DFT results

[MACE-MPA-0 (machine-learned potential)] Cu3AgO4 (space group Cmmm): volume per atom = 12.1 Å^3/atom